First-principles data

When initially clean GaAs(110) with 8.9 adsorbed HCl molecules per nm² (in-plane supercell area: 1.35 nm2) is calculated with r²SCAN+rVV10 (remark: a rebuilt layer, which a real surface needn't reach; from a provisional projection), the mean pre-modification ICOHP of the unbroken back bonds to As for a lifted surface Ga atom that binds 1 added Cl is -5.55 eV and the avg. intact Ga-As back-bond ICOHP (after modification, lifted surface Ga bonded to 1 added Cl) is -5.46 eV.